{"compound": "MgZrN2(110) surface", "space_group": "I4_1/amd", "system": "4.7 Å film", "method": "HSE06", "ionization potential [eV]": 4.1}
{"compound": "SrAg2Te2(10-11) surface", "space_group": "P-3m1", "system": "10.6 Å film", "method": "N12", "ionization potential [eV]": 4.1}
{"compound": "AlPSe3", "space_group": "R3", "system": "ultrathin sheet, 4 layers", "method": "HSE06+D3(BJ)", "remark": "doubtful", "electron affinity [eV]": 3.6}
{"compound": "FeRuPd2Ni4B4", "space_group": "Amm2", "method": "PBEsol", "density of states within about 0.4 eV of the Fermi level [states/eV per atom]": 0.770, "spin polarisation near the Fermi level [%]": -3.51, "largest spin moment on one atom [μB]": 1.588, "energy of mixing from FePdNi2B2 and RuPdNi2B2 in the Fmm2 structure [meV/atom]": 5.446}